Simulation summary

Si: silicon with 2 C, 1 N and 1 H added, and 1 Si removed, structure 540ec3 by PBEsol => energy change from the start -1.70 eV
ScNi3 in Pmmn by DFT (r2SCAN) (remark: the magnetic order is undecided) => site magnetic moment (max.) 0.29 μ_B, magnetization 0.00 T, abs(P(E_F)) 0.0 %, energy of the lowest non-ferromagnetic order relative to the ferromagnetic state -2 meV per magnetic atom
ThCoGe2Si in I4mm by DFT (r2SCAN) => net magnetization 0.0 Bohr magnetons per atom
Br–Si–CH2–Si–F surface dimer by DFT-PBE => strain plus steric repulsion energy 0.61 eV per dimer, ionization energy (IE) 5.26 eV
BaMg2P2 in P-3m1, (01-11) surface by r²SCAN+rVV10 => E_vac − E_VBM 3.8 eV
HO–Si–NH–Si(O)(O)–OH surface dimer under +0.5% strain by r²SCAN ΔSCF with a full core hole => O 1s binding energy shift -0.35 eV, 2p core-level shift (CLS) of the right-hand silicon atom 3.38 eV
SbB3O6 in C2 by DFT (r2SCAN) => density 3.76 g cm⁻³, energy above the convex hull of competing phases -26 meV per atom, cohesive energy E_c 6.10 eV/atom
rock-salt VH in Fm-3m, (210) surface plane by r²SCAN+rVV10 => WF 3.8 eV
Cs5C8 in R-3m, (0001) surface plane by r²SCAN+rVV10 => surface energy per unit area 0.1 J m⁻²
Y2Pd6B in Fm-3m by DFT (r2SCAN) => heat of formation -0.8 eV/atom
CaNd8S9F8 in I4/mmm by DFT (r2SCAN) => volume 19 Å³ per atom
K2Rh5B4 in Fmmm by DFT (r2SCAN) => net magnetization 0.0 Bohr magnetons per atom
YBi(PO4)2 in I-4m2 by hybrid DFT (HSE06) => calculated minimum direct band gap 6.25 eV
Cu3Ta7O19 in P63/m by DFT (r2SCAN) => density 8.61 g cm⁻³, energy above the convex hull of competing phases 20 meV per atom, cohesive energy E_c 6.86 eV/atom
Ba3BiAlO3 in P21/m by DFT (r2SCAN) => calculated bandgap energy 1.3 eV
ordered Sr0.5Ca0.5Be2As2 in P4/mmm by r²SCAN+rVV10 => density 4.33 g cm⁻³, energy above the convex hull of competing phases 45 meV per atom, cohesive energy E_c 3.91 eV/atom